DFT results

Within r2SCAN+SOC, lacunar spinel GaNb4S8 (cell and coordinates from the r²SCAN meta-GGA) is found to have a ballistic conductance per unit area across the (001) plane of 0.177 ×10¹⁵ S/m², a ballistic conductance per unit area across the (110) plane of 0.166 ×10¹⁵ S/m² and a ballistic conductance per unit area across the (111) plane of 0.163 ×10¹⁵ S/m².

Within r2SCAN-D4/SMD//B3LYP-D4 with no outer waters, the aqueous conversion of [Co(C6H4O2)(H2O)4] (octahedral, quartet, ligand bound by 2 phenolic O) to [Co(C6H4O2)(H2O)3] (trigonal bipyramidal, quartet, ligand bound by 2 phenolic O) (balanced by liquid water; ligand, in any protonation state: catecholate) (remark: not checked against measurements) is found to have a ΔG⦵ at 25 °C of 0.7 kJ mol⁻¹.

Within PBE0-D3(BJ), the gas-phase reaction Cr(PF3)4 → Cr(PF3)3 + PF3 (remark: this method missed its lab check; a ground state's spin is unsure) is found to have a bond dissociation enthalpy, ΔH_298 of 120.4 kJ mol⁻¹ and a ΔS of reaction at T = 298 K and p = 1 bar of 233 J/(mol K).

the CH2CCHCCH2* + O* → CH2CCHCCH* + OH* step on the (111) surface of Mo was studied in harmonic transition-state theory on optB88-vdW//rev-vdW-DF2 (remark: the same calculation in rev-vdW-DF2 missed its lab check on barriers), where its log10 of the forward reaction rate per site in s⁻¹ at unit coverages and 200 °C equals 0.9, its log10 of the forward reaction rate per site in s⁻¹ at unit coverages and 300 °C equals 3.1, its log10 of the forward reaction rate per site in s⁻¹ at unit coverages and 400 °C equals 4.6 and its lg(k_rev/s⁻¹) at 300 °C, site-normalised, unit coverages equals 6.3.

Within RPBE, F at the coincidence interface of Ir(111) with Ti-terminated TiN(111) (one solute atom per 1.02 nm², matched at 16:13 surface cells, rotated by 13.9°, TiN strained by 0.8% and 0.8%) (remark: not checked against measurements; an idealized interface, with no sites tried inside the TiN) is found to have a minimum segregation energy over all sites, relative to a substitutional site in bulk Ir (negative if bound) of -2.64 eV.

Interstitial H in IrO2 (P42/mnm) (most stable site, H next to 1 O, H taken from H2 gas) was studied in r2SCAN+rVV10 on rescaled r2SCAN geometries (remark: not checked against measurements), where its E_sol (no ZPE) equals 0.01 eV and its impurity solution energy after r2SCAN zero-point correction equals 0.20 eV.

gaseous NF2Br (name: bromodifluoroamine) was studied in ωB97M-V without VV10//ωB97X-D3(BJ), where its dipole moment equals 1.05 D and its average static electronic dipole polarizability equals 5.73 Å3.

Within r2SCAN, monoclinic Hf0.5Zr0.5O2, space group P21/c, doped with calcium (3.12% of cation sites) and containing 1.56% compensating oxygen vacancies (coherent with the (001) plane of the polar phase at -2% biaxial strain, in its own most stable orientation, one SQS supercell (Zr16Hf15CaO63)) (remark: not checked against measurements) is found to have a pseudocubic lattice parameter, shortest axis of 4.954 angstrom, a median of the three pseudocubic lattice parameters of 5.164 angstrom and a longest pseudocubic lattice constant of 5.393 angstrom.